Calculated properties

an adlayer of EtCp on Al-terminated Ni2Al3(10-11), 1.93 nm² cell by r2SCAN+rVV10//rev-vdW-DF2 (remark: not checked against measurements) -> E$_{form}$ per adsorbate (mean, 4.1 nm⁻², reference states CH$_4$(g), H$_2$(g)) 7.10 eV
an adlayer of atomic F on Al/Cu-terminated θ-CuAl2(101), 1.41 nm² cell by rev-vdW-DF2 (remark: not checked against measurements) -> mean formation energy per adsorbate at 0.7 per nm², against F$_2$(g) -4.26 eV